Computed values

Crystal	Case	Theory	Remark	Result
antipolar orthorhombic Pbca HfO2 with a tin cation fraction of 3.12%	relaxed lattice parameters and positions (zero stress), one Hf31SnO64 SQS, no configurational averaging	HSE06 on r2SCAN+rVV10 geometries	not checked against measurements	highest occupied state relative to that of the ferroelectric Pca2_1 phase (anion alignment) -0.12 eV; CBO with respect to the polar Pca21 phase, aligned at the anions -0.01 eV
clean Si(100)-p(2×2) with buckled dimers	N atom (in C9H17HfN2; bonded to 2 C and Hf, and to Si of the surface) of the adsorbed product of the step HfCp(NMe2)3 → Hf(C5H5)(NMe2)2* + NMe2*, surface coverage 0.85 nm⁻²	PBEsol ΔSCF on r2SCAN+rVV10 geometries	its lab check passed, but had no case like this; the product may have lower forms	N 1s BE (vs. E_vac of the adsorbate-free surface, one-point calibration to experiment) 404.51 eV
cyclo[C(CH2CH3)(SiH3)CHCHCHCH]* on Ni/Si-terminated NiSi(111)	-	r2SCAN+rVV10//rev-vdW-DF2	the same calculation in rev-vdW-DF2 missed its lab check on binding energies; some starts fell apart, so it may be short-lived	adsorption Gibbs free energy ΔG_ads(T, p) at T = 200 °C and p = 10 Pa, harmonic approximation -0.56 eV; adsorption Gibbs free energy ΔG_ads(T, p) at T = 300 °C and p = 10 Pa, harmonic approximation -0.24 eV; adsorption Gibbs free energy ΔG_ads(T, p) at T = 400 °C and p = 10 Pa, harmonic approximation 0.07 eV
anatase TiO2:Ga,Mo (2 Ga and 1 Mo at Ti sites, 8-formula-unit cell)	energetically most favorable arrangement found, stress-free monoclinic cell (Cm)	r2SCAN+rVV10	not checked against measurements	⟨Ti–X⟩ bond length 1.943 angstrom; shortest bond distance involving titanium 1.862 angstrom; Ti effective coordination number 5.9; largest deviation of Ti from its ideal lattice site 0.09 angstrom; ⟨Ga–X⟩ bond length 1.969 angstrom; shortest bond distance involving gallium 1.924 angstrom